Q: What does r²SCAN give for MnNi₂ intermetallic (Cmmm)?
A: The average volume per atom is 11.5 Å³/atom.

Task: estimate the r²SCAN result for Sr₂Ag₆In intermetallic (P3̄m1).
Answer: magnetic moment per atom 0.00 Bohr magnetons per atom

Task: estimate the the study of a defect in HSE06 (with r²SCAN+rVV10's lattice and size correction) result for Sb at the C position (Sb_C) in C₆O₂F₄ (fluoranil) (P2₁/c).
Answer: HSE06 donor ionization energy 2.30 eV and HSE06 depth of the defect's deepest level from the nearer band edge 0.53 eV

Task: estimate the r²SCAN+rVV10 result for K₂TeCl₄ (I4/mmm).
Answer: magnetic moment per atom 0.00 Bohr magnetons per atom

Task: estimate the r²SCAN result for a dilute Te solute in ScZr3N (Pm-3m).
Answer: dissolution energy of tellurium -0.69 eV, enthalpy of solution of Te at saturation 1.81 eV and volume change per Te solute atom -2.1 Å^3

Task: estimate the r²SCAN result for the (211) surface of TiNbRe2 (Fm-3m).
Answer: surface energy σ 3.33 J/m^2

Q: What does r²SCAN give for Heusler Ru₂MnGa (Fm3̄m)?
A: The average volume per atom is 13.2 Å³/atom.

Q: What does band alignment in G0W0 (on r²SCAN's bands) give for the (110) surface of ordered Mg₀.₂₅Cd₀.₇₅Se (P4̄3m)?
A: The IP (G0W0) is 7.11 eV.

Q: What does r²SCAN give for the (100) surface of lithium iron tungsten oxide (Li₂Fe₂W₃O₁₂) (Pbcn)?
A: The cation-site H₂O adsorption energy is -0.63 eV, the cation-site CO adsorption energy is -0.21 eV and the adsorption energy difference (CO minus H₂O) at a metal or metalloid cation site is 0.42 eV.

Task: estimate the RPBE result for the (101̄4) surface of Pd₂AgAu intermetallic (R3m).
Answer: surface energy σ 0.80 J/m^2

Task: estimate the RPA, on RPBE's structures result for the (0001) surface of Ti₄C₃N (R3̄m) (sites: 1).
Answer: H adsorption energy (RPA) -0.78 eV

Q: What does r²SCAN give for the (101̄0) surface of Au₂Cd₃ intermetallic (R3̄m)?
A: The work function is 4.16 eV.